DFT results

Q: What does HSE03 give for B1 Se1 in R-3m (at a pressure of 3 GPa)?
A: The calculated minimum direct band gap is 3.662 eV and the orientationally averaged effective hole mass (harmonic average) is 0.456 mₑ.

Q: What does r²SCAN+rVV10 give for Mo1 Se2 Te6 Zr3 in P2/m?
A: The calculated bandgap energy is 0.0 eV.

Q: What does HSE06 give for Cu2 In1 Ni2 Sn1 in P-6m2?
A: The cell volume per atom is 14 Å³ per atom.

Task: estimate the PBEsol result for F6 In1 Ni1 Tl1 in P312.
Answer: C<sub>44</sub> 12.61 GPa, maximum site-projected spin moment 1.687 μ_B, Poisson's ratio (Voigt–Reuss–Hill average) 0.343, v<sub>L</sub> (polycrystal) 3.188 km/s, transverse wave speed c<sub>T</sub> in a polycrystalline solid 1.558 km/s and elastic-constant Debye temperature T<sub>D</sub> 202.6 K

Q: What does MACE-MPA-0 (machine-learned potential) give for Mo1 Pt4 V1 in Pmmm?
A: The cell volume per atom is 15 Å³ per atom.

Task: estimate the r²SCAN+D3(BJ) result for C<sub>12</sub>H<sub>16</sub>CdN<sub>2</sub>S<sub>8</sub> in C2/m.
Answer: cell volume per atom 14 Å³ per atom

Task: estimate the TM result for Al2SnSe in I-42d.
Answer: cell volume per atom 26 Å³ per atom

Q: What does HSE06 give for CaC2-type YC<sub>2</sub> (under +5.4% shear between [100] and [001])?
A: The calculated bandgap energy is 0.0 eV.
As measured, unstrained YC2 (CaC2 type (C11a), body-centred tetragonal, I4/mmm) has a band gap of 0 eV (a metal, no gap).

Task: estimate the PET-OMat-S (machine-learned potential) result for MoGa12 in Im-3.
Answer: bulk modulus 9 GPa

Q: What does MACE-MPA-0 (machine-learned potential) give for MoNi7 in Fm-3m?
A: The v<sub>L</sub> (polycrystal) is 6.068 km/s, the transverse wave speed c<sub>T</sub> in a polycrystalline solid is 3.102 km/s and the elastic-constant Debye temperature T<sub>D</sub> is 459.3 K.

Task: estimate the HSE06 result for NiPbH6 in R-3m.
Answer: cell volume per atom 9 Å³ per atom

Task: estimate the HSE06 result for Cl4 Cu2 Mg1 in C2.
Answer: calculated bandgap energy 3.5 eV

Task: estimate the r2SCAN result for Co1 Ge1 Mn2 in F-43m (at a pressure of 8 GPa) (remark: doubtful: the cells may be in different spin or electronic states, so their differences needn't come from the stated change).
Answer: volume change -12.69 %

Task: estimate the PBEsol result for Ag2 Al1 Ti1 in P4/mmm.
Answer: mean density of states in a window of roughly ±0.2 eV centred on E<sub>F</sub> 0.625 states/eV per atom, avg. Fermi velocity v<sub>F</sub> 5.051 10⁵ m/s and maximum site-projected spin moment 0.739 μ_B

Q: What does HSE06+D3 give for Cl3 Ge1 in R-3 (at a pressure of 4 GPa)?
A: The cell parameter a is 5.889 Å, the unit cell dimension c is 19.73 Å, the ρ is 3.009 g/cm3, the ⟨d<sub>NN</sub>⟩ is 2.107 Å, the shortest Ge nearest-neighbour distance is 2.107 Å and the maximum first-shell bond length around germanium is 2.107 Å.

Task: estimate the HSE06 result for ZnIn4P4Se in R3m (+2.4% biaxial strain in the (0001) plane, other dimensions held) (remark: doubtful: the k-mesh, or the interpolation on it, may be too coarse).
Answer: calculated bandgap energy 1.2 eV

Q: What does r2SCAN give for As1 Mn1 Na1 in P4/nmm (at a pressure of 4.5 GPa) (remark: doubtful: it relaxed to a cell whose proportions differ from the given one's by over 8%)?
A: The net magnetic moment μ is 1.4 μB/atom.

Task: estimate the r2SCAN result for Cd1 In1 Pd1 Pt1 in Pmmm (remark: doubtful).
Answer: avg. Fermi velocity v<sub>F</sub> 8.289 10⁵ m/s

Q: What does HISS give for C<sub>16</sub>H<sub>22</sub>N<sub>2</sub>O<sub>4</sub>S in P1 (at a pressure of 4 GPa)?
A: The calculated minimum direct band gap is 2.117 eV and the orientationally averaged effective hole mass (harmonic average) is 0.755 mₑ.

Q: What does PBEsol give for Co3 Fe1 in Pmmn?
A: The net magnetic moment μ is 1.0 μB/atom.

Task: estimate the LAK result for AlB2-type VB2 in P6/mmm.
Answer: mean density of states in a window of roughly ±0.2 eV centred on E<sub>F</sub> 0.391 states/eV per atom and avg. Fermi velocity v<sub>F</sub> 5.040 10⁵ m/s

Task: estimate the rVV10 result for C<sub>2</sub>H<sub>3</sub>N in P2<sub>1</sub>/c (at a pressure of 3 GPa).
Answer: orientationally averaged effective hole mass (harmonic average) 3.022 mₑ

Task: estimate the PBEsol+D3(BJ) result for Hg1 In1 P1 S1 in R3m (remark: doubtful: it includes the strain energy of another functional's geometry).
Answer: enthalpy of formation -0.2 eV/atom

Task: estimate the HSE06 result for YGeNO2 in I212121.
Answer: effective mass of electrons 0.39 mₑ